| Compound | System | Functional | E(ε) − E(0) [meV/atom] | Mean in-plane normal stress in the tension-positive convention [GPa] |
|---|---|---|---|---|
| K2NiF4-type Ba$_2$ZrO$_4$ | -3% biaxial strain in the (001) plane | rigid-ion Morse (force field) | 32.19 | -10.94 |
| hexagonal tungsten disilicide | -1% biaxial strain in the (10-10) plane | r2SCAN+D3(BJ) | 4.769 | -5.910 |